Simulation summary

HSE06 hybrid DFT run on Tl2ScF5 (C2/c, No. 15) finished: calculated minimum direct band gap = 5.18 eV, calculated band-gap energy (incl. SOC) = 4.86 eV, calculated lowest direct bandgap including spin-orbit interaction = 5.02 eV
HSE06 hybrid DFT run on silver bismuth tungstate (I-4, No. 82) finished: calculated minimum direct band gap = 4.00 eV, calculated band-gap energy (incl. SOC) = 3.22 eV, calculated lowest direct bandgap including spin-orbit interaction = 3.32 eV